First-principles data

- wurtzite Al0.75Sc0.25N with Zn on 4.17% of the cation sites and Zr on 4.17% of the cation sites, stress-free, one quasi-random Al32Sc12Zr2Zn2N48 cell: LDA (remark: the same calculation in r2SCAN+rVV10 missed its lab check) electromechanical coupling factor kt² 22.0 %
- Zn/Ti co-substituted wurtzite AlN with cation-site fractions of 16.7% Zn and 16.7% Ti, (0001) film at +3% biaxial strain, one quasi-random Al32Zn8Ti8N48 cell: r2SCAN+rVV10 (remark: this method missed its lab check) electromechanical coupling factor kt² 20.7 %
- Ga/Y co-substituted wurtzite AlN with cation-site fractions of 4.17% Ga and 4.17% Y, stress-free, one quasi-random Al44Ga2Y2N48 cell: PBEsol (remark: the same calculation in r2SCAN+rVV10 missed its lab check) electromechanical coupling factor kt² 8.0 %
- cation-deficient wurtzite Al0.75Sc0.25N with 2.08% of cation sites vacant to compensate Si on 6.25% of cation sites, (0001) film at +2% biaxial strain, one quasi-random Al32Sc12Si3N48 cell: PBEsol (remark: the same calculation in r2SCAN+rVV10 missed its lab check) electromechanical coupling factor kt² 31.0 %
- Ca/Zr co-substituted wurtzite AlN with cation-site fractions of 12.5% Ca and 12.5% Zr, stress-free, one quasi-random Al36Ca6Zr6N48 cell: LDA (remark: the same calculation in r2SCAN+rVV10 missed its lab check) electromechanical coupling factor kt² 16.5 %
- Zn-substituted wurtzite BeO (50% cation-site substitution), stress-free, one quasi-random Be24Zn24O48 cell: LDA (remark: not checked against measurements) electromechanical coupling factor kt² 4.9 %
- Ca/Ti co-substituted wurtzite GaN with cation-site fractions of 16.7% Ca and 16.7% Ti, (0001) film at +2% biaxial strain, one quasi-random Ga32Ca8Ti8N48 cell: r2SCAN (remark: not checked against measurements) electromechanical coupling factor kt² 6.8 %
- La-substituted wurtzite Al0.75Sc0.25N (8.33% cation-site substitution), (0001) film at 0% biaxial strain, one quasi-random Al32Sc12La4N48 cell: PBEsol (remark: the same calculation in r2SCAN+rVV10 missed its lab check) electromechanical coupling factor kt² 16.8 %
- cation-deficient wurtzite Zn0.67Mg0.33O with 4.17% of cation sites vacant to compensate Al on 8.33% of cation sites, stress-free, one quasi-random Zn26Mg16Al4O48 cell: PBEsol (remark: not checked against measurements) electromechanical coupling factor kt² 18.1 %
- wurtzite AlN with Be on 16.7% of the cation sites and Sn on 16.7% of the cation sites, stress-free, one quasi-random Al32Be8Sn8N48 cell: r2SCAN+rVV10 (remark: this method missed its lab check) electromechanical coupling factor kt² 5.6 %
- cation-deficient wurtzite GaN with 4.17% of cation sites vacant to compensate Si on 12.5% of cation sites, stress-free, one quasi-random Ga40Si6N48 cell: LDA (remark: not checked against measurements) electromechanical coupling factor kt² 2.0 %
- Nd-substituted wurtzite GaN (8.33% cation-site substitution), stress-free, one quasi-random Ga44Nd4N48 cell: r2SCAN+rVV10 (remark: not checked against measurements) electromechanical coupling factor kt² 2.5 %
- wurtzite AlN with La on 16.7% of the cation sites, stress-free, one quasi-random Al40La8N48 cell: PBEsol (remark: the same calculation in r2SCAN+rVV10 missed its lab check) electromechanical coupling factor kt² 4.7 %
- w-AlN:(Hf,C) with Hf substituting 4.17% of cations and C substituting 4.17% of anions, stress-free, one quasi-random Al46Hf2C2N46 cell: LDA (remark: the same calculation in r2SCAN+rVV10 missed its lab check) electromechanical coupling factor kt² 11.3 %
- wurtzite Al0.67Sc0.33N with La on 8.33% of the cation sites, (0001) film at 0% biaxial strain, one quasi-random Al28Sc16La4N48 cell: r2SCAN+rVV10 (remark: this method missed its lab check) electromechanical coupling factor kt² 16.7 %
- In-substituted wurtzite Al0.67Sc0.33N (12.5% cation-site substitution), stress-free, one quasi-random Al26Sc16In6N48 cell: PBEsol (remark: the same calculation in r2SCAN+rVV10 missed its lab check) electromechanical coupling factor kt² 19.6 %